Simulation summary

When the surface reaction Ir(CH$_2$CHCH$_2$)(CO)$_3$_ads → Ir(CH$_2$CCH$_2$)(CO)$_3$_ads + H_ads on Ir(211) with 7.7 × 10¹⁴ cm⁻² of preadsorbed CO (cell cross-section 1.82 nm^2) is calculated with harmonic transition-state theory on rev-vdW-DF2 (remark: this method missed its lab check on clean surfaces' barriers; an adsorbed state may be short-lived; it may split as it lands; may be too fast, as any rise to the separated fragments isn't counted), the log10 of the forward rate constant in s⁻¹ at 200 °C is 13.0, the log10 of the forward rate constant in s⁻¹ at 300 °C is 13.1 and the log10 of the forward rate constant in s⁻¹ at 400 °C is 13.1.
We ran harmonic transition-state theory on rev-vdW-DF2 on the dissociation of SiClN(C(CH$_3$)(NCH$_3$))(CH$_3$)* into Me-amd* and SiCl* on Co/Si-terminated CoSi$_2$(110) (Me-amd: N,N'-dimethylacetamidinate) (remark: this method missed its lab check on barriers) and found that its log10 of the forward rate constant in s⁻¹ at 200 °C is 9.1, its log10 of the forward rate constant in s⁻¹ at 300 °C is 9.8, its log10 of the forward rate constant in s⁻¹ at 400 °C is 10.3 and its log10 of the reverse rate coefficient in s⁻¹ per surface site at 300 °C, for unit coverages of the reacting species is 4.0.
When Rh(cyclo[CCH$_2$CH$_2$CHCHCH$_2$CH$_2$CH])* → Rh* + cyclo[CCH$_2$CH$_2$CHCHCH$_2$CH$_2$CH]* on the Rh(211) surface bearing 15.0 O per nm² (cell cross-section 1.07 nm^2) is calculated with harmonic transition-state theory on RPBE//rev-vdW-DF2 (remark: the surface itself rearranges; the search may have missed a lower arrangement of the layer; a lower path may have been missed; only an estimate, as no saddle converged), the log10 of the forward rate constant in s⁻¹ at 200 °C is -3.6, the log10 of the forward rate constant in s⁻¹ at 300 °C is -0.6 and the log10 of the forward rate constant in s⁻¹ at 400 °C is 1.5.
When the reaction Hf(N(CH3)2)2CpN* → Hf(N(CH3)2)CpN* + N(CH3)2* on Hf/N-terminated HfN(100) is calculated with harmonic transition-state theory on RPBE//rev-vdW-DF2, the log10 of the forward rate constant in s⁻¹ at 200 °C is 7.8, the log10 of the forward rate constant in s⁻¹ at 300 °C is 8.7, the log10 of the forward rate constant in s⁻¹ at 400 °C is 9.4 and the log10 of the reverse rate coefficient in s⁻¹ per surface site at 300 °C, for unit coverages of the reacting species is 0.6.
When SiH$_2$I$_2$* → SiH$_2$I* + I* on Si-precovered Co/Si-terminated CoSi(100) (13.7 Si/nm²) (cell cross-section 1.17 nm^2) is calculated with harmonic transition-state theory on r2SCAN+rVV10//rev-vdW-DF2 (remark: the same calculation in rev-vdW-DF2 missed its lab check on clean surfaces' barriers; the slab's lower magnetic state isn't used), the log10 of the forward rate constant in s⁻¹ at 200 °C is 8.7, the log10 of the forward rate constant in s⁻¹ at 300 °C is 9.3, the log10 of the forward rate constant in s⁻¹ at 400 °C is 9.7, the log10 of the reverse rate coefficient in s⁻¹ per surface site at 300 °C, for unit coverages of the reacting species is -1.5 and the log10 of the reactive sticking coefficient at 300 °C is -2.5.
When the reaction Ni(cyclo[CCHCHCHCH])(CH2CHCH2)* → Ni(CH2CHCH2)* + cyclo[CCHCHCHCH]* on Ni(111) is calculated with harmonic transition-state theory on RPBE//rev-vdW-DF2 (remark: an adsorbate's ring lies on the surface, and has nearly left its metal; no saddle, and the path may rise further), the log10 of the forward rate constant in s⁻¹ at 200 °C is 6.1, the log10 of the forward rate constant in s⁻¹ at 300 °C is 7.3 and the log10 of the forward rate constant in s⁻¹ at 400 °C is 8.2.
When Ti(CH$_3$)Cl$_3$* → Ti(CH$_3$)Cl$_2$* + Cl* on N/Ti-terminated TiN(100) is calculated with harmonic transition-state theory on optB88-vdW//rev-vdW-DF2 (remark: the same calculation in rev-vdW-DF2 missed its lab check on barriers), the log10 of the forward rate constant in s⁻¹ at 200 °C is 2.2, the log10 of the forward rate constant in s⁻¹ at 300 °C is 4.2, the log10 of the forward rate constant in s⁻¹ at 400 °C is 5.6, the log10 of the reverse rate coefficient in s⁻¹ per surface site at 300 °C, for unit coverages of the reacting species is 10.3 and the log10 of the reactive sticking coefficient at 300 °C is 0.0.
When the reaction CuI* → Cu* + I* on Al-terminated θ-CuAl2(001) precovered with 19.2 H per nm² (cell cross-section 1.46 nm^2) is calculated with harmonic transition-state theory on r2SCAN+rVV10//rev-vdW-DF2 (remark: the same calculation in rev-vdW-DF2 missed its lab check on clean surfaces' barriers; the layer rearranges into a higher form than its reference, and a lower one may exist; no saddle was found on the path), the log10 of the forward rate constant in s⁻¹ at 200 °C is 5.8, the log10 of the forward rate constant in s⁻¹ at 300 °C is 7.1, the log10 of the forward rate constant in s⁻¹ at 400 °C is 8.0, the log10 of the reverse rate coefficient in s⁻¹ per surface site at 300 °C, for unit coverages of the reacting species is 6.7 and the log10 of the reactive sticking probability at 300 °C, assuming no blocking by the layer is 0.0.
When the reaction SiI* → I* + Si* on Si/Ti-terminated C54-TiSi2(131) (axes a < b < c) is calculated with harmonic transition-state theory on RPBE//rev-vdW-DF2 (remark: no saddle was found on the path), the log10 of the forward rate constant in s⁻¹ at 200 °C is 13.0, the log10 of the forward rate constant in s⁻¹ at 300 °C is 13.0, the log10 of the forward rate constant in s⁻¹ at 400 °C is 13.1 and the log10 of the reverse rate coefficient in s⁻¹ per surface site at 300 °C, for unit coverages of the reacting species is 8.3.
When the reaction Al(dmap)I2* → Al(dmap)I* + I* on Al/Ni-terminated NiAl(110) (dmap: 1-dimethylamino-2-propoxide) is calculated with harmonic transition-state theory on r2SCAN+rVV10//rev-vdW-DF2 (remark: the same calculation in rev-vdW-DF2 missed its lab check on barriers; a bond is so stretched that an adsorbate may be little more than its pieces; the barrier may be too low, as DFT didn't follow the whole path), the log10 of the forward rate constant in s⁻¹ at 200 °C is 11.3, the log10 of the forward rate constant in s⁻¹ at 300 °C is 11.5 and the log10 of the forward rate constant in s⁻¹ at 400 °C is 11.6.
When the reaction MoO2I* → MoOI* + O* on Mo(111) is calculated with harmonic transition-state theory on RPBE//rev-vdW-DF2 (remark: a pose with a barely broken bond is lower), the log10 of the forward rate constant in s⁻¹ at 200 °C is 7.8, the log10 of the forward rate constant in s⁻¹ at 300 °C is 8.7 and the log10 of the forward rate constant in s⁻¹ at 400 °C is 9.4.
We ran harmonic transition-state theory on r2SCAN+rVV10//rev-vdW-DF2 on the surface reaction RuCl4* → RuCl3* + Cl* on the (110) face of CsCl-type RuSi with mixed Ru–Si termination and 4.1 preadsorbed N(CH3)2 per nm² (A = 0.97 nm²) (remark: the same calculation in rev-vdW-DF2 missed its lab check on clean surfaces' barriers; the surface itself rearranges; the layer rearranges into a higher form than its reference, and a lower one may exist; an adsorbed state may be short-lived; the saddle has no imaginary mode on a rigid slab; may be too fast, as any rise to the separated fragments isn't counted; may be bound too weakly, as this method favours another spin) and found that its log10 of the forward rate constant in s⁻¹ at 200 °C is 7.6, its log10 of the forward rate constant in s⁻¹ at 300 °C is 8.6 and its log10 of the forward rate constant in s⁻¹ at 400 °C is 9.3.
We ran harmonic transition-state theory on RPBE//rev-vdW-DF2 on surface Br-transfer reaction Al(N(CH$_3$)$_2$)3* + ZrBr$_4$* → Al(N(CH$_3$)$_2$)3Br* + ZrBr$_3$* on ZrAl$_3$(110) (D023 structure, Al-terminated) and found that its log10 of the site-normalized forward rate constant in s⁻¹ at unit coverages, 200 °C is 0.5, its log10 of the site-normalized forward rate constant in s⁻¹ at unit coverages, 300 °C is 2.7, its log10 of the site-normalized forward rate constant in s⁻¹ at unit coverages, 400 °C is 4.3 and its log10 of the reverse rate coefficient in s⁻¹ per surface site at 300 °C, for unit coverages of the reacting species is 11.7.
We ran harmonic transition-state theory on RPBE//rev-vdW-DF2 on the reaction Ni(CH2CHCH2)(Cp)* → Ni(CH2CHCH)(Cp)* + H* on Si-terminated NiSi2(111) precovered with 5.2 CH3 per nm² (cell cross-section 1.15 nm^2) (remark: may be too fast, as any rise to the separated fragments isn't counted; the reactant is unbound in this method, so this means little) and found that its log10 of the forward rate constant in s⁻¹ at 200 °C is 3.7, its log10 of the forward rate constant in s⁻¹ at 300 °C is 5.5 and its log10 of the forward rate constant in s⁻¹ at 400 °C is 6.7.
We ran harmonic transition-state theory on RPBE//rev-vdW-DF2 on the reaction Zr(CH3O)(MeCp)2* → Zr(MeCp)2* + CH3O* on Si-terminated ZrSi2(021) (axes c < a < b) (remark: the barrier may be far too high, as the top wasn't joined to the reactant; no saddle, as the path falls straight to the products) and found that its log10 of the forward rate constant in s⁻¹ at 200 °C is 1.6, its log10 of the forward rate constant in s⁻¹ at 300 °C is 3.5, its log10 of the forward rate constant in s⁻¹ at 400 °C is 4.9 and its log10 of the reverse rate coefficient in s⁻¹ per surface site at 300 °C, for unit coverages of the reacting species is -2.5.
We ran harmonic transition-state theory on optB88-vdW//rev-vdW-DF2 on the SiH$_2$I$_2$* → SiH$_2$I* + I* step on Si-terminated t-WSi$_2$(112) at a CH$_3$ precoverage of 4.8 nm⁻² (cell cross-section 1.24 nm^2) (remark: the same calculation in rev-vdW-DF2 missed its lab check on clean surfaces' barriers; the barrier may be too high, as the path starts above the reactants' lowest state; the surface itself rearranges; the layer rearranges into a higher form than its reference, and a lower one may exist) and found that its log10 of the forward rate constant in s⁻¹ at 200 °C is -0.6, its log10 of the forward rate constant in s⁻¹ at 300 °C is 1.6, its log10 of the forward rate constant in s⁻¹ at 400 °C is 3.2 and its log10 of the reactive sticking probability at 300 °C, assuming no blocking by the layer is -11.6.
When SiHOCH(CH$_3$)$_2$* → SiOCH(CH$_3$)$_2$* + H* on Si/Ti-terminated Ti$_5$Si$_3$(0001) is calculated with harmonic transition-state theory on r2SCAN+rVV10//rev-vdW-DF2 (remark: the same calculation in rev-vdW-DF2 missed its lab check on barriers; run without spin, with rev-vdW-DF2's change with spin added; the program warned about an electronic state; the barrier may be too low, as DFT didn't follow the whole path), the log10 of the forward rate constant in s⁻¹ at 200 °C is 5.5, the log10 of the forward rate constant in s⁻¹ at 300 °C is 6.9, the log10 of the forward rate constant in s⁻¹ at 400 °C is 7.8 and the log10 of the reverse rate coefficient in s⁻¹ per surface site at 300 °C, for unit coverages of the reacting species is 1.2.
When CHNH* → HCN* + H* on Al/Ru-terminated RuAl(110) is calculated with harmonic transition-state theory on r2SCAN+rVV10//rev-vdW-DF2 (remark: the same calculation in rev-vdW-DF2 missed its lab check on barriers; the slab's lower magnetic state isn't used), the log10 of the forward rate constant in s⁻¹ at 200 °C is 1.8, the log10 of the forward rate constant in s⁻¹ at 300 °C is 3.9, the log10 of the forward rate constant in s⁻¹ at 400 °C is 5.3 and the log10 of the reverse rate coefficient in s⁻¹ per surface site at 300 °C, for unit coverages of the reacting species is -1.6.
When the SiH$_3$N(CH$_3$)$_2$* → SiH$_2$N(CH$_3$)$_2$* + H* step on Si-terminated t-MoSi$_2$(112) at a C$_6$H$_6$ precoverage of 1.8 nm⁻² (cell cross-section 1.65 nm^2) is calculated with harmonic transition-state theory on optB88-vdW//rev-vdW-DF2 (remark: the same calculation in rev-vdW-DF2 missed its lab check on clean surfaces' barriers; an adsorbed state may be short-lived; the barrier may be too high, as the path starts above the reactants' lowest state; may be too fast, as any rise to the separated fragments isn't counted), the log10 of the forward rate constant in s⁻¹ at 200 °C is 7.0, the log10 of the forward rate constant in s⁻¹ at 300 °C is 8.2 and the log10 of the forward rate constant in s⁻¹ at 400 °C is 9.0.
When RuCl2(CO)3(ads) → RuCl2(CO)2(ads) + CO(ads) on Cl-covered Ru(0001), initial Cl coverage 3.9 atoms nm⁻² (A = 1.02 nm²) is calculated with harmonic transition-state theory on r2SCAN+rVV10//rev-vdW-DF2 (remark: the same calculation in rev-vdW-DF2 missed its lab check on clean surfaces' barriers; the layer rearranges into a higher form than its reference, and a lower one may exist; the saddle has no imaginary mode on a rigid slab; may be too fast, as any rise to the separated fragments isn't counted), the log10 of the forward rate constant in s⁻¹ at 200 °C is 11.6, the log10 of the forward rate constant in s⁻¹ at 300 °C is 11.6 and the log10 of the forward rate constant in s⁻¹ at 400 °C is 11.7.
When the reaction Al(dmap)(CH3)2* → Al(CH3)2* + dmap* on Al-terminated Ni2Al3(10-11) (dmap: 1-dimethylamino-2-propoxide) is calculated with harmonic transition-state theory on RPBE//rev-vdW-DF2 (remark: the barrier may be too low, as DFT didn't follow the whole path; DFT didn't follow the whole path), the log10 of the forward rate constant in s⁻¹ at 200 °C is 7.9, the log10 of the forward rate constant in s⁻¹ at 300 °C is 8.7, the log10 of the forward rate constant in s⁻¹ at 400 °C is 9.3, the log10 of the reverse rate coefficient in s⁻¹ per surface site at 300 °C, for unit coverages of the reacting species is 5.4 and the log10 of the reactive sticking coefficient at 300 °C is -7.9.
When C$_2$H$_5$* dissociating to CH$_3$CH* + H* on Al/Cu-terminated η2-CuAl(001) (b < c < a) is calculated with harmonic transition-state theory on RPBE//rev-vdW-DF2, the log10 of the forward rate constant in s⁻¹ at 200 °C is -5.0, the log10 of the forward rate constant in s⁻¹ at 300 °C is -1.9, the log10 of the forward rate constant in s⁻¹ at 400 °C is 0.2 and the log10 of the reverse rate coefficient in s⁻¹ per surface site at 300 °C, for unit coverages of the reacting species is 3.2.
We ran harmonic transition-state theory on r2SCAN+rVV10//rev-vdW-DF2 on Nb(CH$_3$)$_3$Cl$_2$* → Nb(CH$_2$)(CH$_3$)$_2$Cl$_2$* + H* over Si-terminated NbSi$_2$(10$\bar{1}$2) in the presence of 6.5 CH$_3$ per nm² (cell cross-section 1.53 nm^2) (remark: the same calculation in rev-vdW-DF2 missed its lab check on clean surfaces' barriers; the surface itself rearranges; the barrier may be far too high, as the path may not begin at the reactant's lowest pose; the saddle has no imaginary mode on a rigid slab; the layer rearranges into a higher form than its reference, and a lower one may exist; may include a further rebuilding of the surface; may be too fast, as any rise to the separated fragments isn't counted) and found that its log10 of the forward rate constant in s⁻¹ at 200 °C is -4.3, its log10 of the forward rate constant in s⁻¹ at 300 °C is -2.2 and its log10 of the forward rate constant in s⁻¹ at 400 °C is -0.7.